Simulation summary

## rutile SnO2 (P4_2/mnm), nitrogen–zinc defect pair (N_O–Zn_Sn), charge 0, spin 1/2, about C1 symmetry, nucleus: Sn with 5 O at 2.03 to 2.08 Å and 1 N at 2.17 Å, 2.17 Å from the atom with the most spin
DD-PBE0 on HSE06 geometries results
remark: the isotropic part lacks core polarization
isotropic ¹¹⁹Sn hyperfine coupling a: 257 MHz
axial ¹¹⁹Sn hyperfine coupling b (A∥ = a + 2b): 7.21 MHz